{"compound": "Si₃₆N₂₂C₂₈H₅₄ model of a-SiCN:H at 39 at% H", "system": "reaction Si-C + H2 → Si-H + H-C of one molecule with one Si-C bond, for cleavage of one typical 1.85 Å bond between the Si under attack (bound to 1 H, 1 N, 2 C) and the departing C (bound to 1 H, 3 Si, at 106°, 110° and 116° to that bond)", "method": "transition-state theory on r2SCAN+rVV10", "remark": "not checked against measurements; the glass is a bond-switching model; other bonds change too; no tunnelling or back reaction", "base-10 logarithm of the ZPE-inclusive rate prefactor in s⁻¹ at 900 °C": 10.2}